Formula & Symmetry & Theory & Contact contribution to the magnetic hyperfine field at the Fe site [T] \\
\hline
Li2FeInO4 & I-4m2 & r²SCAN, contact part & 29.1 \\